Computed values

Crystal  Symmetry  System  Theory  Remark  Result  observed
rhombohedral Y2ScInN4  R-3m, rhombohedral  -  PET-OMAD-S (machine-learned potential)  -  compression modulus 168 GPa  -
trigonal TaWSSe3  P3m1, trigonal  -  PBE+D3(BJ)  -  a-axis length 3.321 Å; c-axis length 12.51 Å  -
monoclinic LuFeGaO4  Cm, monoclinic  -  MACE-MPA-0 (machine-learned potential)  -  volume 13 Å^3/atom  -
monoclinic BiBr3  C2/m, monoclinic  sheet, 2 layers  rev-vdW-DF2  -  electron affinity 4.5 eV  -
β-LiAl  Fd-3m  (110) surface, 6.7 Å film  r²SCAN  doubtful: it includes the strain energy of another functional's geometry  surface energy γ 0.8 J/m²  -
Pb2SeS  -  sheet  WC  doubtful: it includes the strain energy of another functional's geometry  mixing energy relative to isostructural PbSe and PbS sheets 10.19 meV/atom  -
rutile HfO2  P42/mnm  (001) surface, 4.8 Å film  GGA-PBEsol  -  surface energy γ 2.4 J/m²  -
InGa3TeSe3  P1  -  LDA  -  calculated maximum gap around the Fermi energy 0.232 eV; calculated electronic gap between occupied and empty levels 0.232 eV  -
InCu3O2  R-3m  (0001) surface, 9.7 Å film  GGA-PBEsol  -  average distance from each atom to its closest neighbor 1.917 Å; z_max − z_min of the slab's atomic positions 7.863 Å; closest atom–atom distance 1.815 Å  -
monoclinic Ni8GeSi3  Pm, monoclinic  neutral vacant nickel site (site 6 of 8), 24-atom cell, from the pure elements  r²SCAN  doubtful: it includes the strain energy of another functional's geometry  ΔEf 0.8 eV  -
CoNiCu  P3m1  (11-20) surface, 6.2 Å film  RPBE  -  magnetic moment per atom 0.8 μB per atom  -
alpha-GeTe  -  (11-20) face, 12.7 Å film  GGA-PBE  -  electron affinity 4.1 eV  GeTe (R3m): electron affinity = 4.2 eV (2e+20 carriers per cm³, from Al-Al2O3-GeTe junction, tunnelling)
TiMoN  P3m1  neutral Ti-on-Mo antisite, 27-atom cell  GGA-PBEsol  -  DOS near EF (about ±0.4 eV) 0.444 states/eV per atom  -
3R-MoS2  R3m, rhombohedral  sheet, 4 layers  PBE+D3(BJ)  -  average distance from each atom to its closest neighbor 2.400 Å; z_max − z_min of the atomic positions 21.17 Å; average layer-to-layer distance 6.013 Å  -
rhombohedral RuNi2AgAl4  R-3m, rhombohedral  -  GGA-PBE  -  DOS near EF (about ±0.4 eV) 0.314 states/eV per atom  -
orthorhombic TaNbN2  Imm2, orthorhombic  -  LDA  -  calculated lowest direct bandgap 0.613 eV  -
W3MoSi8  P2/m  Mn substituting for W (site 1 of 2), 1 in 6  r²SCAN  -  DOS near EF (about ±0.4 eV) 0.131 states/eV per atom; spin polarization ratio near the Fermi energy 29.71 %; total magnetic moment per cell 0.985 μB; largest on-site spin moment 1.342 μB  -
Ge4S2TeSe  Pm  -  optB86b-vdW  -  directionally averaged hole effective mass (harmonic mean) 0.481 m0  -
trigonal In2AlP2As  P3m1, trigonal  (11-20) face, 10.4 Å film  GGA-PBE  -  ionisation energy 5.3 eV  -
monoclinic Ga4TeSe3  Cm, monoclinic  -  r2SCAN+D3(BJ)  -  calculated band-gap energy 1.1 eV  -
cubic In3GaSb4  P-43m, cubic  neutral vacant antimony site, 32-atom cell, from the pure elements  GGA-PBE  doubtful  ΔEf 2.2 eV  -
trigonal SiC  P3m1, trigonal  substitutional nitrogen impurity at the carbon site (site 3 of 5), 1 in 20  GGA-PBEsol  -  substitution energy E_sub -0.7 eV  -
tetragonal CaFe2PAs  I4mm, tetragonal  (100) face, 3.9 Å film  LDA  doubtful: it includes the strain energy of another functional's geometry  surface energy γ 1.8 J/m²  -
orthorhombic Y3Sc3FeP2  Amm2, orthorhombic  -  PET-OMat-S (machine-learned potential)  -  volume 21 Å^3/atom  -